CaCu<sub>3</sub>O<sub>12</sub>V<sub>4</sub> in Im-3; DFT-r2SCAN; bulk modulus K 237 GPa
N<sub>3</sub>ScY<sub>2</sub> in P-3m1; DFT-HSE06; theoretical E<sub>g</sub> (direct) 1.63 eV; theoretical SOC-corrected band gap 0.97 eV
ordered Ga<sub>0.5</sub>Al<sub>0.5</sub>P in P-4m2, Mn<sub>i</sub> center; the study of a defect in DD-RSH-CAM (on r2SCAN's structures); donor level below the CBM (DD-RSH-CAM) 0.10 eV; DD-RSH-CAM depth of the defect's deepest level from the nearer band edge 0.52 eV
Ag<sub>2</sub>Te<sub>3</sub>Zr in C2/m; DFT-HSE06; theoretical E<sub>g</sub> (direct) 1.16 eV; theoretical SOC-corrected band gap 0.86 eV
OsPSc in R3; DFT-r2SCAN; volume per atom 14.9 Å³ per atom
LuTb in P-6m2; DFT-r2SCAN; ρ 8.85 g/cm3; energy above the convex hull of competing phases 15 meV per atom; DOS at E<sub>F</sub> 0.86 per eV per atom
C<sub>2</sub>Hf<sub>2</sub>Zr in R-3m; DFT-r2SCAN; formation energy -0.87 eV/atom
Se<sub>2</sub>Ti in Fd-3m, (100) facet; PET-MAD; ΔE<sub>ads</sub> of undissociated H<sub>2</sub> (relaxed and computed with an ML potential) -0.10 eV
CuHg<sub>2</sub>InS<sub>4</sub> in Pmn2<sub>1</sub>; r2SCAN+rVV10; formation energy -0.42 eV/atom
Na2ZnP2O7 in P21/c; DFT-r2SCAN; ρ 3.02 g/cm3; energy above the convex hull of competing phases 30 meV per atom; E<sub>coh</sub> per atom 4.83 eV/atom
F<sub>3</sub>Sc in P6/mmm; r2SCAN+rVV10; shear modulus 37 GPa; elastic modulus 94 GPa
wurtsalt N<sub>2</sub>ZnZr, carriers: electrons; HSE06 with spin-orbit coupling where it matters, over all directions; electron band mass 1.13 m0
Ga<sub>2</sub>ZnZr<sub>2</sub> in P4/mbm, (310) facet; the study of adsorption in HSE06 (starting from r2SCAN's structures); hydrogen adsorption energy calculated with the HSE06 hybrid functional -0.83 eV; nitrogen adsorption energy calculated with the HSE06 hybrid functional -2.35 eV; hydrogen adsorption energy minus nitrogen adsorption energy with the HSE06 hybrid functional 1.52 eV
Zr4In2N in I41/amd, face: (0 0 1), rich: In; DFT-r2SCAN; surface energy of the most stable (001) termination in the In-rich limit 1.18 J/m^2; work function Φ of the lowest-energy (001) surface termination at the In-rich limit 3.88 eV
AuSr<sub>4</sub>Zn<sub>3</sub> in Pmm2, (001) facet; DFT-r2SCAN (remark: on the first side of (001), next to Sr and Zn); energy barrier for N<sub>2</sub> dissociation from the molecularly adsorbed state (r²SCAN) 1.00 eV; energy barrier for dissociating gaseous N<sub>2</sub> on the surface (r²SCAN) 0.60 eV; final-state energy for N<sub>2</sub> dissociation onto adjacent sites (r2SCAN) -1.46 eV; transition-state energy E<sub>TS</sub> for dissociative adsorption of N<sub>2</sub> (r²SCAN) 0.598 eV
B<sub>3</sub>ErMo in P2<sub>1</sub>/m; DFT-r2SCAN (remark: 4f moments left out); net magnetic moment μ 0.00 Bohr magnetons per atom
Cl<sub>48</sub>Cs<sub>8</sub>K<sub>8</sub>Pb<sub>15</sub>Pd in P1; r2SCAN+rVV10; ρ 4.02 g/cm3; energy above the convex hull of competing phases 39 meV per atom; E<sub>coh</sub> per atom 3.36 eV/atom
HgNSc<sub>3</sub> in Pm-3m; DFT-r2SCAN; net magnetic moment μ 0.00 Bohr magnetons per atom
GaN<sub>4</sub>PZn<sub>2</sub> in I-4, neutral V<sub>N</sub> center, N-rich chemical potentials; DFT-r2SCAN; E<sub>form</sub> 3.71 eV
As<sub>2</sub>CsCu<sub>3</sub>K<sub>2</sub> in R-3m; DFT-r2SCAN; shear modulus 14 GPa; elastic modulus 36 GPa
perovskite CrO<sub>3</sub>Tm; r2SCAN+U+rVV10; bulk modulus K 221 GPa
BiInK<sub>2</sub> in Pbcm, (110) facet; DFT-r2SCAN (remark: on (110), with the saddle 0.20 eV below the gas); energy barrier for dissociating gaseous H<sub>2</sub>O on the surface (r²SCAN) 0.00 eV
Y3Co4B4N3 in I4/mmm; DFT-r2SCAN; bulk modulus K 215 GPa
Ga<sub>6</sub>Ho in P4/nbm, (110) facet; DFT-r2SCAN; surface formation energy 0.92 J/m^2